Calculated properties

According to optB88-vdW, Zr$_6$Bi$_2$SbO$_6$ [No. 69] has a DOS near E$_F$ (about ±0.4 eV) of 0.328 states/eV per atom.
According to DFT (PBEsol), Sn$_{\mathrm{Hg}}$ in stannite Cu$_2$HgSiTe$_4$ [No. 121] (1 in 4) (remark: doubtful) has a total spin moment m$_s$ of the cell of 0.327 Bohr magnetons and a largest local magnetic moment (spin contribution) of 0.045 Bohr magnetons.